DFT results

* Zn2Ti4CN in P-3m1: r2SCAN interband ε2 (0.5 eV) 29, interband ε2 (0.75 eV) 39, interband ε2 (1 eV) 29, interband ε2 (1.25 eV) 25, interband ε2 (1.5 eV) 18, interband ε2 (2 eV) 14
* NiCoLaP2 in I-4m2: r2SCAN interband ε2 (0.5 eV) 55, interband ε2 (0.75 eV) 39, interband ε2 (1 eV) 25, interband ε2 (1.25 eV) 20, interband ε2 (1.5 eV) 17, interband ε2 (2 eV) 14